Compound; Space group; Case; Functional; Remark; Result
OH-terminated amorphous HfO2 (6.7 OH nm⁻²); -; "tetrakis(tert-butoxo)hafnium adsorbed on a full inhibitor layer of (dimethylamino)trimethylsilane (bound by SiMe3(NMe2) + H* → SiC3H9* + C2H7N; 2.5 per nm²), less one molecule per cell,, in-plane cell area 1.19 nm²"; r2SCAN+rVV10; "not checked against measurements; crowded by its periodic images; one patch of a glass that a learned potential made"; adsorption energy for molecular (undissociated) adsorption, negative if favourable -1.26 eV
gas-phase reaction Rh(hfac)(chd) → Rh(hfac) + chd; -; chd: 1,3-cyclohexadiene, hfac: hexafluoroacetylacetonato; a collision-limit estimate on CCSD(T)//PBE0-D3(BJ); "not checked against measurements; a ground state's spin is unsure"; "upper limit of log10 k∞ (k∞ in s⁻¹) at 200 °C -17.6; upper limit of log10 k∞ (k∞ in s⁻¹) at 300 °C -10.9; upper limit of log10 k∞ (k∞ in s⁻¹) at 400 °C -6.1"
Au_5 cluster on the clean wurtzite ZnO(10-10) surface; -; lowest-energy isomer identified, without surface reaction; PBEsol; "the same calculation in r2SCAN+rVV10 missed its lab check; a larger cell may hold a lower, longer shape"; "energy gain per atom on clustering of isolated adatoms (positive if clustering is favorable) 1.12 eV; binding energy of one atom to the rest of the adsorbed cluster, relative to an isolated adatom (positive if bound) 0.99 eV; E_f/atom, referenced to the bulk metal 1.09 eV; cluster binding energy per atom with respect to atoms in vacuum (> 0 if bound) 2.65 eV; energy to split into supported clusters of 3 and 2 atoms 1.10 eV"
Ru(0001) (clean surface); -; "N atom (in C2H6N; bonded to 2 C, and to 2 Ru of the surface) of reacted Ta(NMe2)5 (split into C8H24N4Ta (on Ru) and C2H6N (on Ru)), 0.99 nm⁻² coverage"; PBEsol ΔSCF on r2SCAN+rVV10 geometries; "its lab check passed, but had no case like this; other products may be lower"; binding energy E_b of the nitrogen 1s level with respect to the Fermi energy after calibration to one experimental line 398.76 eV
interstitial hydrogen in amorphous InGaZnO4; -; charge -1, H bonded to an O whose neighbours are Zn at 1.97 Å, Zn at 2.15 Å, Ga at 2.18 Å, next O at 1.71 Å from the H; r²SCAN; "a learned potential made the glass; this method's wavenumbers just missed their lab check"; "ν_O-H (harmonic) 3320 cm^-1; O-H bond length 0.983 Å; H Bader charge 0.61 e"
reaction Zn(Me-amd)(C2H5)* → Zn(Me-amd)* + C2H5* on Ir(111); -; Me-amd: N,N'-dimethylacetamidinate; optB88-vdW//rev-vdW-DF2; "the same calculation in rev-vdW-DF2 missed its lab check; an earlier saddle may be higher"; "forward activation barrier from the adsorbed reactant 0.27 eV; transition-state energy referenced to the vapor-phase reactant -2.76 eV"
Mo(CH3NCH2)(N(CH3)2) adsorbed on the Mo(111) surface; -; -; optB88-vdW//rev-vdW-DF2; the same calculation in rev-vdW-DF2 missed its lab check; formation energy ΔE_f with respect to solid molybdenum and gaseous CH4, NH3 and H2 1.28 eV
Si(100)-(2×1), with one NH2 and one H on each dimer, and every NH2 on the same side of the row; -; etch step (*Si)2(*SiH)Si(NH2) + HF(g) + H2O(g) → (*Si)2(*SiH)SiF + H2O(g) + NH3(g) (HF replacing NH2, with H2O as the proton's relay), 1.18 nm² cell; HSE06-D3(BJ)//r2SCAN+rVV10; not checked against measurements; "combined adsorption energy E_ads of both molecules in the pre-reaction complex (negative if favourable) -1.33 eV; ΔE (separated reactants → separated products) -0.74 eV; ΔE (separated reactants → adsorbed products) -1.46 eV; energy to remove the two co-adsorbed product molecules to the gas phase 0.72 eV"
tetragonal perovskite TiBaO3; -; Ba-site As, each chemical potential set to the energy per atom of the pure element; rev-vdW-DF2 with HSE06 band edges; "the perfect host is probably unstable at 0 K; not checked against measurements"; "E_form (E_F at midgap) 4.65 eV; most stable charge state with the Fermi level at midgap 1 e"
beta-Si3N4; -; N-on-Si antisite, charge 0, C1 symmetry, local vibrational mode: the 3rd highest of 3 found about its light atoms, mainly a stretch of N-N, in a phonon gap; r²SCAN; "its lab check passed, but had no case like this; further local modes may be missing; may lie within the host's longitudinal optical band"; "harmonic frequency 762 cm^-1; harmonic vibrational frequency with the defect's ¹⁴N replaced by ¹⁵N 758 cm^-1"
[CeCl(OH)(H2O)6]²⁺ in aqueous solution; -; dodecahedral, S = 0; ωB97M-V/SMD//B3LYP-D4 with no outer waters; -; "highest occupied orbital eigenvalue ε_H -10.642 eV; energy of the lowest unoccupied molecular orbital (which may be diffuse) -2.170 eV; Gibbs energy of solvation in a continuum solvent -1020.3 kJ mol⁻¹; electric dipole moment μ (centre-of-mass origin) 18.44 D"
model SiOCH: methylated a-SiO2, 2.8 Si-CH3 nm⁻², 1.4 OH nm⁻²; -; reaction OH* + toluidine → C7H8N* + H2O (toluidine = p-toluidine), in-plane cell area 1.45 nm²; HSE06-D3(BJ)//r2SCAN+rVV10; "not checked against measurements; one patch of a glass that a learned potential made; the slab may have a lower form"; "E(adsorbed products) − E(separated reactants) -0.29 eV; ΔE_rxn (separated reactants → separated products) 0.03 eV; by-product desorption energy 0.32 eV"
bare NiSi(010), in the setting Pnma, whose b is the shortest axis; -; "surface Si atom (bonded to 4 Ni and Si, and to N of the adsorbate; level with the adsorbate-free surface's top heavy atom) beside intact adsorbed HNEtMe, coverage 0.89 per nm²"; RPBE ΔSCF on r2SCAN+rVV10 geometries; "its lab check passed, but had no case like this; the thin slab distorts; the surface is metastable, as it has a lower form"; "binding energy E_b of the silicon 2p3/2 level with respect to the Fermi energy after calibration to one experimental line 99.88 eV; Si 2p3/2 CLS relative to the substrate component 0.20 eV"
α-Al2O3; R-3c; Zn on Al's site, charge 0, spin 1/2, about C1 symmetry, nucleus: O with 3 Al at 1.83 to 1.94 Å and 1 Zn at 2.12 Å, 2.6 Å from the atom with the most spin; HSE06; -; "¹⁷O isotropic hyperfine coupling constant -0.66 MHz; axial component of the ¹⁷O hyperfine tensor, (A∥ − A_iso)/2 -6.78 MHz; nuclear quadrupole coupling constant of ¹⁷O 1.77 MHz; asymmetry of the EFG tensor 0.80; Voronoi spin population of the atom 0.037 electrons; net p-electron spin within the atom's projector augmented-wave sphere 0.033 electrons"
reaction SbO(OH)2(g) + e⁻ → SbO(OH)⁻(g) + OH(g); -; -; PBE0-D3(BJ)//ωB97X-D3(BJ); not checked against measurements; thermochemical threshold at 0 K 0.55 eV
Zn segregated at the Σ5 (310)[001] symmetric tilt grain boundary in fcc Rh; -; most energetically favourable site, 1 impurity atom per 0.91 nm²; r²SCAN; -; "d_min(Zn-Rh) at the Zn solute 2.45 Å; Bader charge of the Zn solute 0.47 e; volume of the Voronoi polyhedron around the Zn solute 14.1 Å3"